{"formula": "interstitial N at the Σ3 (111)[1-10] symmetric tilt grain boundary in CsCl-type NiAl", "case": "most stable site, one solute atom per 0.57 nm²", "xc": "r²SCAN", "shortest N-Ni distance from the solute [Å]": 1.90, "shortest N-Al distance from the solute [Å]": 1.99, "Bader charge of the N solute [e]": -2.19, "Voronoi volume of the N solute [Å³]": 8.2}